Calculations on a C atom (in C8H12Pt; bonded to H and 2 C, and to Si of the surface) of reacted Pt(MeCp)Me3 (split into C9H15Pt (on N and Si) and H (on N)) on clean β-Si3N4(0001) slab (coverage 0.67 per nm²) with r²SCAN ΔSCF on r²SCAN+rVV10 geometries (remark: its lab check passed, but had no case like this; the surface is metastable, as it has a lower form; other products may be lower) yield a BE(C 1s) relative to E_vac of the surface prior to adsorption (single-line experimental calibration) of 289.83 eV.
Calculations on a C atom (in a molecule with no bond to the surface; bonded to 3 H and O) of intact adsorbed Hf(MeCp)2Me(OMe) on (101) face of alpha-cristobalite SiO2 with 2.4 O-bound trimethylsilyl groups and 2.4 OH groups per square nanometre (coverage 0.61 per nm²) with PBEsol ΔSCF on r²SCAN+rVV10 geometries (remark: its lab check passed, but had no case like this; one of several forms of this termination) yield a BE(C 1s) relative to E_vac of the surface prior to adsorption (single-line experimental calibration) of 290.31 eV.
With PBEsol ΔSCF on r²SCAN+rVV10 geometries, we obtain for a C atom (in C4F5; bonded to 2 C and F) of reacted hexafluorobutadiene (split into C4F5 (on Hf and O) and F (on Hf)) on fluorine-terminated m-HfO2(001) with a bridging F density of 7.6 nm⁻² (coverage 0.95 per nm²) (remark: its lab check passed, but had no case like this; one of several forms of this termination; the surface is metastable, as it has a lower form; other products may be lower) a BE(C 1s) relative to E_vac of the surface prior to adsorption (single-line experimental calibration) of 293.19 eV.
With r²SCAN ΔSCF on r²SCAN+rVV10 geometries, we obtain for a C atom (in C14H18Ru; bonded to H and 2 C, and to Ru of the surface; C-C 1.43 to 1.47 Å, C-surface Ru 2.19 Å) of reacted Ru(EtCp)2 (rearranged) on adsorbate-free Ru (0001) facet (coverage 0.99 per nm²) (remark: its lab check passed, but had no case like this; other products may be lower) a C 1s BE (vs. E_F, one-point calibration to experiment) of 283.70 eV.